Computed values

Task: estimate the PBE0-D3(BJ)/SMD//B3LYP-D4 with 12 explicit outer waters result for the complexation of aqueous TaO(OH)3(H2O)2 by C6H5NO2 to form TaO(C6H4NO2)(OH)2(H2O) plus 2 H2O (ligand, in any protonation state: picolinate) (remark: not checked against measurements, and ωB97M-V/SMD's mean absolute error on binding constants is 1.8 log units).
Answer: log10 of the equilibrium constant at 25 °C 6.6